Simulation summary

BeGeAs2 in No. 160, Si-for-Ge substitution, on 1 of 7 sublattice sites / DFT (LDA) (remark: doubtful: it includes the strain energy of another functional's geometry) / ΔE_sub -0.15 eV
β-Si3N4 in No. 176, C-for-N substitution (site 1 of 2), on 1 of 16 sublattice sites / MACE-MPA-0 (machine-learned potential) / ΔE_sub 2.87 eV
V5B2Si in No. 69, O-for-B substitution, on 1 of 8 sublattice sites / DFT (r2SCAN) / ΔE_sub -0.76 eV
MoWSeTe3 in No. 156, Bi-for-Te substitution (site 3 of 3), on 1 of 12 sublattice sites / rev-vdW-DF2 / ΔE_sub 1.48 eV
WN in No. 194, Nb-for-W substitution (site 2 of 2), on 1 of 16 sublattice sites / SevenNet-0 (machine-learned potential) / ΔE_sub -1.02 eV
collapsed tetragonal Fe2CaAs2 in No. 139, Co-for-Fe substitution, on 1 of 10 sublattice sites / MACE-MPA-0 (machine-learned potential) / ΔE_sub -0.31 eV
ordered WS1.75Te0.25 in No. 156, Br-for-S substitution (site 2 of 7), on 1 of 21 sublattice sites / r2SCAN+rVV10 (remark: doubtful: it includes the strain energy of another functional's geometry) / ΔE_sub 2.02 eV
B2 MnZn in Pm-3m, Cd substituting for Zn, 1 in 16 / DFT (LDA) (remark: doubtful: it includes the strain energy of another functional's geometry) / ΔE_sub 0.86 eV
GaB2P3 in No. 156, Se-for-P substitution (next to 1 B), on 1 of 12 sublattice sites / DFT (PBE) (remark: doubtful: it includes the strain energy of another functional's geometry) / ΔE_sub 0.83 eV
Ir2PtNiSi4 in Pm, Au substituting for Ir (next to 2 Ir, 2 Ni and 6 Si), 1 in 8 / DFT (PBEsol) / ΔE_sub 1.71 eV
ScAlN2 in C2/m, S substituting for N (next to 3 Al and 3 Sc), 1 in 24 / SevenNet-0+D3(BJ) (machine-learned potential) / ΔE_sub 1.27 eV
TaTiCN in No. 160, O-for-N substitution, on 1 of 7 sublattice sites / MACE-MPA-0 (machine-learned potential) / ΔE_sub -1.54 eV
Al8Mo3 in No. 12, In-for-Al substitution (site 1 of 4), on 1 of 24 sublattice sites / rev-vdW-DF2 (remark: doubtful: it includes the strain energy of another functional's geometry) / ΔE_sub 1.28 eV
Ti2ZrPb3O9 in No. 8, Cl-for-O substitution (site 3 of 6), on 1 of 18 sublattice sites / DFT (r2SCAN) (remark: doubtful: it includes the strain energy of another functional's geometry) / ΔE_sub 3.08 eV
MgO in No. 139, P-for-O substitution, doped at 1 in 16, biaxially strained by -1.2% in the (001) plane / DFT (PBE) / ΔE_sub 9.92 eV
MoZrS4 in No. 187, Ti-for-Zr substitution, on 1 of 4 sublattice sites / DFT (r2SCAN) (remark: doubtful: it includes the strain energy of another functional's geometry) / ΔE_sub 0.30 eV